DFT results

When the (013) surface of WFeB (space group Pnma) is calculated with DFT (r2SCAN), the work function Φ is 4.7 eV.